Calculated properties

Zr-site Al adjacent to a H interstitial defect in ordered Hf<sub>0.5</sub>Zr<sub>0.5</sub>O<sub>2</sub> (Pc) (polar orthorhombic phase, Hf and Zr in alternate (001) planes, charge -1, spin 1/2, about C1 symmetry, nucleus: H with 1 O at 0.98 Å and 1 Hf at 2.40 Å, part of the defect, 2.73 Å from the atom with the most spin) was studied in DD-PBE0 on HSE06 geometries (remark: this charge is never the stable one), where its isotropic component of the ¹H hyperfine tensor equals 17.7 MHz, its T(¹H) (A∥ = A<sub>iso</sub> + 2T) equals 2.00 MHz and its ∫(ρ↑ − ρ↓) dV over the atom's Voronoi cell equals 0.009 electrons.

Within r²SCAN on HSE06 geometries, O-site N adjacent to a H interstitial defect in alpha-quartz GeO<sub>2</sub> (charge +1, spin 1/2, about C1 symmetry, nucleus: H with 1 N at 1.04 Å, part of the defect, 1.04 Å from the atom with the most spin) is found to have an isotropic component of the ¹H hyperfine tensor of -61.6 MHz, a T(¹H) (A∥ = A<sub>iso</sub> + 2T) of 29.0 MHz and a ∫(ρ↑ − ρ↓) dV over the atom's Voronoi cell of 0.044 electrons.